First-principles data

formula  system  method  remark  Si 2p core-level shift relative to the mean binding energy inside defect-free Si [eV]
SiO2 on (001) silicon (model 3)  Si atom (bonded to 1 O at 1.64 Å and 3 Si at 2.32 to 2.35 Å; 3.0 Å from the defect's centre; 2.4 Å into the Si from the interface) at a regular Si-Si bond with added H (charge 0; spin moment 1 μB; 0.5 Å into the Si from the interface) in a stack  HSE06 ΔSCF  atoms' shifts narrowly missed their lab check; one small model of the interface; the mean of any spin-split line; the passivant doesn't stay bonded at the defect; the named bond stays whole, and another breaks; the frozen core made Si's shifts 12% too large in test molecules  0.55